We ran HSE06 on interstitial Ru in alpha-Al2O3 in R-3c (net spin 1 μB at charge -1 and 0 μB at charge -2) (remark: one charge is never the lowest (negative U); such energies were too low in their lab check) and found that its E_abs for electron photoemission to the conduction band from q = -2 (vertical) is 3.34 eV and its vertical emission energy for recombination of a valence band hole with the defect in charge state -2 is 4.77 eV.

When nickel at the hafnium position (Ni_Hf) in monoclinic HfO2 in P2_1/c, monoclinic (M_tot = 2 μ_B at q = 0, M_tot = 1 μ_B at q = -1) is calculated with r2SCAN (remark: the spin is unsure; the host also self-traps holes; such energies were too low in their lab check), the vertical valence-band-to-defect transition energy, initial charge 0 is 1.38 eV.

We ran r2SCAN on nickel at the gallium position (Ni_Ga) in monoclinic Ga2O3 (6-coordinate Ga site, mean Ga–O bond length 2.00 Å, spin-only moments 0 μB (charge +1) and 1 μB (charge 0)) (remark: the host also self-traps holes; such energies were too low in their lab check) and found that its vertical valence-band-to-defect transition energy, initial charge +1 is 1.67 eV.

When a sulfur-vacancy complex (S_Si–V_Si) in diamond cubic Si (M_tot = 0 μ_B at q = 0, M_tot = 1 μ_B at q = -1) is calculated with r2SCAN (remark: the spin is unsure; one charge would lose its carrier to a band; such energies were too low in their lab check), the E_abs for electron photoemission to the conduction band from q = -1 (vertical) is 0.17 eV and the vertical emission energy for recombination of a valence band hole with the defect in charge state -1 is 0.61 eV.

When a boron interstitial defect (B_i) in 4H-SiC (M_tot = 1 μ_B at q = 0, M_tot = 0 μ_B at q = -1) is calculated with HSE06 (remark: one charge is never the lowest (negative U); such energies were too low in their lab check), the E_abs for electron photoemission to the conduction band from q = -1 (vertical) is 1.59 eV and the vertical emission energy for recombination of a valence band hole with the defect in charge state -1 is 1.55 eV.

When an oxygen–zinc divacancy (V_O–V_Zn) in ZnGaInO4 in P2/m, monoclinic (ordered cation arrangement, at the O site with 2 Ga and 2 Zn nearest neighbours, mean distance 1.99 Å, net magnetization 0 μB in charge state +2 and 1 μB in charge state +1, metastable structure in charge state +1) is calculated with HSE06 (remark: one charge is never the lowest (negative U); such energies were too low in their lab check), the E_abs for electron photoemission to the conduction band from q = +1 (vertical) is 1.46 eV and the vertical emission energy for recombination of a valence band hole with the defect in charge state +1 is 1.56 eV.

We ran DD-r2SCAN on the lanthanum vacancy (V_La) in hexagonal La2O3 in P-3m1, trigonal (total spin moment of 1 μB in the 0 charge state and 0 μB in the -1 charge state, with a metastable structure in the -1 charge state) (remark: the same atoms are lower as another defect; the host also self-traps holes; such values missed their lab check) and found that its vertical valence-band-to-defect transition energy, initial charge 0 is 3.14 eV.

We ran HISS on tungsten at the hafnium position (W_Hf) in ZrHfO4 in Pc, monoclinic (M_tot = 2 μ_B at q = -2, M_tot = 1 μ_B at q = -3) (remark: one charge is never the lowest (negative U); such values missed their lab check) and found that its E_abs for electron photoemission to the conduction band from q = -3 (vertical) is 2.05 eV.

When interstitial Rh in β-Si3N4 in P63/m (net spin 0 μB at charge -1 and 1 μB at charge -2) is calculated with DD-r2SCAN (remark: one charge is never the lowest (negative U); such values missed their lab check), the E_abs for electron photoemission to the conduction band from q = -2 (vertical) is 1.76 eV and the vertical emission energy for recombination of a valence band hole with the defect in charge state -2 is 5.19 eV.

We ran r2SCAN on sulfur at the oxygen position (S_O) in monoclinic ZrO2 (O site, CN = 3 (Zr), d_avg = 2.09 Å, M = 0 μB (q = +6), 1 μB (q = +5), metastable at q = +5) (remark: it has rearranged away from the named sites; one charge is never the lowest (negative U); an unsure charge correction; such energies were too low in their lab check) and found that its E_abs for electron photoemission to the conduction band from q = +5 (vertical) is 1.74 eV.

When antisite gallium on the arsenic sublattice (Ga_As) in CuAu-type GaInAs2 (M_tot = 0 μ_B at q = 0, M_tot = 1 μ_B at q = -1) is calculated with HSE06 (remark: such energies were too low in their lab check), the E_abs for electron photoemission to the conduction band from q = -1 (vertical) is 0.24 eV and the vertical emission energy for recombination of a valence band hole with the defect in charge state -1 is 0.39 eV.

We ran r2SCAN on a gold interstitial defect (Au_i) in wurtzite GaN (total spin moment of 0 μB in the +1 charge state and 1 μB in the 0 charge state, with a metastable structure in the +1 charge state) (remark: such energies were too low in their lab check) and found that its E_abs for electron photoemission to the conduction band from q = 0 (vertical) is 0.86 eV and its vertical emission energy for recombination of a valence band hole with the defect in charge state 0 is 1.50 eV.

We ran r2SCAN on a potassium interstitial defect (K_i) in alpha-quartz SiO2 in P3_221, trigonal (total spin moment of 1 μB in the 0 charge state and 0 μB in the -1 charge state, with a metastable structure in the -1 charge state) (remark: one charge is never the lowest (negative U); such energies were too low in their lab check) and found that its E_abs for electron photoemission to the conduction band from q = -1 (vertical) is 2.19 eV and its vertical emission energy for recombination of a valence band hole with the defect in charge state -1 is 4.41 eV.